first transition state (TS1) along the pathway by which HF breaks the Ge–Se bond of GeH2(OH)-SeGeH3 (a cluster representing GeSe) in water, 3 further explicit waters, etchant at 1 mol/L, associative path; at this point: Ge-F forms and 2 H transfers; ωB97M-V/SMD//B3LYP-D4; Ge-Se Wiberg bond order (bond to the leaving group): 0.69; intrinsic atomic orbital charge on the central Ge: 0.96 e; intrinsic atomic orbital charge on the leaving Se: -0.57 e; Ge-F Wiberg bond order (forming bond): 0.31